[rev-vdW-DF2] otherwise H-terminated Si(001)-2×1, band of the symmetric Ge-H stretch of GeH3 bonded to Ge (one mode per cell) at the reacting site after the step Ge2H6(g) → GeH3* + GeH3* (at neighbouring atoms of two dimers in one row (bare Si and bare Ge)), lateral cell size 2.4 nm² (remark: not checked against measurements; the product may have lower forms): IR intensity per cell with the field normal to the surface = 25 km/mol
[rev-vdW-DF2] α-cristobalite SiO2(101) surface with 4.9 single silanol groups per nm², band of the O-H stretch of hydrogen-bonded OH bonded to Hf and Si (one mode per cell) at the reacting site before the step O-HfCl3* + H2S → O-HfCl2(SH)* + HCl (earlier: HfCl4 binds at O-H and loses Cl as HCl), lateral cell size 1.6 nm² (remark: not checked against measurements): IR intensity per cell with the field normal to the surface = 1.0 km/mol